DFT results

When CsF2 (space group #139) is calculated with HSE06 hybrid DFT (remark: doubtful: it includes the strain energy of another functional's geometry), the formation energy is -1.53 eV/atom.
When a neutral vacant Al site (9-fold site) in CaAu3Al7 (space group #167) (44-atom cell) is calculated with r2SCAN meta-GGA, the density of states within about 0.4 eV of the Fermi level is 0.368 states/eV per atom.
When the (010) surface of Cs2Se (space group Fdd2) (14.4 Å film) is calculated with DFT-LDA (remark: doubtful: it includes the strain energy of another functional's geometry), the surface energy is 0.13 J/m2.
We ran DFT-LDA on a Ga substitutional on B in AlB2-type ScB2 (1 in 16) (remark: doubtful: it includes the strain energy of another functional's geometry) and found that its substitution energy is 2.31 eV.